Computed values

non-crystalline Si3N4 with 4.3 surface NH2 and 4.3 surface NH per square nanometer, reaction Ru(tmm)(CO)3 → Ru(tmm)(CO)2* + CO (Ru(tmm)(CO)3 = tricarbonyl(trimethylenemethane)ruthenium) at a full inhibitor layer of acetic acid (bound by AcOH + NH2* → C2H3O2* + NH3; 4.3 per nm²), less one molecule per cell,, 1.16 nm² surface unit cell, gas-phase pressure of 10 Pa by transition-state theory on optB88-vdW//r²SCAN+rVV10 (remark: not checked against measurements; its edge-sharing tetrahedra may be unusually reactive; one patch of a glass that a learned potential made; the slab has a lower form; with estimated vibrations) -> activation energy for reaction out of the adsorbed state from the Arrhenius equation at 250 °C 1.58 eV, log10 of the rate constant from the adsorbed state in s⁻¹ at 250 °C -1.8, common logarithm of the rate coefficient for the reverse process (per second) at 250 °C 8.5, 250 °C desorption rate constant of the gaseous product, as log10(k/s⁻¹) 13.0, log10 of the reaction probability at 250 °C -12.3
clean (2×2) adatom-reconstructed Si(111) surface, with rest atoms, after uptake of 7.8 H atoms/nm², removal of one surface atom as SiH2(g), lateral cell area of 1.53 nm² by rev-vdW-DF2//r²SCAN+rVV10 (remark: not checked against measurements; a rebuilt layer, which a real surface needn't reach; an upper bound) -> lowest removal energy found among the sites, with any ligands supplied by the surface 4.37 eV
isolated neutral F–Cd diatomic system, energies in the center-of-mass system, collision at zero impact parameter, lowest state found by scalar-relativistic Hartree-Fock (remark: not checked against measurements) -> distance of closest approach r0 at E = 1000 eV 0.477 Å, distance of closest approach r0 at E = 3000 eV 0.3105 Å
gaseous SiCl3(OiPr), name: trichloro(isopropoxy)silane by ωB97M-V//ωB97X-D3(BJ) (remark: not checked against measurements) -> IE_v 10.91 eV, AIE 10.10 eV, electron affinity (adiabatic) 0.32 eV, vertical detachment energy of the anion 2.51 eV
(Al,Ti):HfO2, tetragonal P42/nmc, 12.5% Al plus 6.25% Ti cation-site substitution with compensating vacancies on 3.12% of O sites, cell and ions relaxed to zero stress, single Hf26Al4Ti2O62 SQS cell by DFT-PBEsol (remark: the same calculation in r2SCAN+rVV10 missed its lab check; the polar phase is strongly distorted; the tetragonal cell is distorted, and is tetragonal only on average) -> energy relative to the polar orthorhombic Pca2_1 phase -42.3 meV per formula unit
SiC (space group P63mc, no. 186), extrinsic stacking fault on (0001) by LDA on r²SCAN geometries -> fault-induced potential step ΔV (electron potential energy), crossing towards the cation face -0.376 eV
a-InGaZnO (In:Ga:Zn = 5:1:6) with one O atom replaced by Cl, charge +1, as a chloride ion, with Cl bonded to Ga at 2.27 Å, In at 2.46 Å by DFT-r2SCAN (remark: a learned potential made the glass) -> harmonic wavenumber of the highest localised defect vibration (host immobilised) 287 1/cm, net charge on that Cl (Bader partitioning) -0.62 e
clean Cu(111) vs. methylated amorphous SiO2 as a proxy for SiOCH, with Si-CH3 and OH densities of 2.8 and 1.4 nm⁻², initial uptake of RuO4 after the inhibitor 2,2,6,6-tetramethyl-3,5-heptanedione (enol) (100 Pa; a layer with a one-molecule gap in each cell wherever it stays), P_prec = 10 Pa by transition-state theory on optB88-vdW//r²SCAN+rVV10 (no better than guessing on published processes) (remark: r2SCAN+rVV10 missed its lab check on sticking probabilities; first steps on ideal surfaces, not a film's selectivity; one patch of a glass that a learned potential made; the slab may have a lower form; this approach missed its lab check on selectivity; uptake on Cu(111) may be too high; uptake on SiOCH may be too low) -> log10 of the ratio of the uptake rate on Cu(111) to that on SiOCH at 150 °C 12.0, log10 of the ratio of the uptake rate on Cu(111) to that on SiOCH at 250 °C 10.5, log10 of the ratio of the uptake rate on Cu(111) to that on SiOCH at 350 °C 9.5